DFT results

Q: What does DFT-PBEsol give for neutral Sb_Ga in Pb₃Ga₃Ge₂SbO₁₄ in P321, No. 150 (46-atom supercell, referenced to the pure elements)?
A: The E_f is 2.71 eV.

Task: estimate the DFT-PBEsol result for Gd_Sc in B1 scandium monosulphide (sublattice concentration 1/16).
Answer: D(E) averaged from about 0.4 eV below to about 0.4 eV above EF 0.558 states/eV per atom, near-EF spin polarization -6.19 %, total spin moment per cell 6.484 μB and highest spin moment of any atom 6.812 μB

Q: What does PET-OMat-S+D3(BJ) (machine-learned potential) give for Rh_In in delafossite silver indium oxide (sublattice concentration 1/7)?
A: The substitution energy E_sub is 2.26 eV.

Task: estimate the DFT-HSE06 result for the (100) facet of AlBP₂ in Pmn2₁, No. 31 (thickness t = 12.1 Å).
Answer: computed min. direct gap 2.451 eV

Q: What does DFT-HSE06 give for the (100) facet of Mg₂Cd₃Te₅ in C2, No. 5 (thickness t = 5.1 Å)?
A: The electron affinity χ is 3.81 eV.

Q: What does DFT-PBEsol give for As_Si in Cr₄Al₁₃Si₄ in I4̄m2, No. 119 (sublattice concentration 1/8)?
A: The lattice parameter a is 7.664 Å, the c is 10.83 Å, the average distance from the dopant site to its 4 nearest neighbors is 2.400 Å and the change in cell volume per atom is 0.349 %.

Q: What does r2SCAN+D3(BJ)-ATM give for the (100) facet of CsKPdH₄ in I4̄m2, No. 119 (thickness t = 12.1 Å) (remark: doubtful: it includes the strain energy of another functional's geometry)?
A: The surface energy is 0.19 J m-2.

Task: estimate the DFT-r2SCAN result for a neutral Ar interstitial in AuAg in P-3m1 (36-atom cell).
Answer: displacement d_max of the most displaced host atom 0.477 Å